Compound	Symmetry	Case	Functional	Result
Zn2LaMg2	-	(100)-cut slab, about 9 Å thick, orientation given in the ordered crystal's axes, with yttrium in place of the outermost lanthanum	PBEsol	N(E) within ~0.2 eV of EF 0.731 states/eV per atom
Sn4GaAl3Te4	Pm, monoclinic	-	rVV10	density 4.656 g/cm³; average nearest-neighbor distance ⟨dNN⟩ 2.708 Å; a 7.571 Å; b 4.370 Å; c-axis lattice parameter 12.50 Å; angle β between the conventional lattice vectors a and c 101.6 °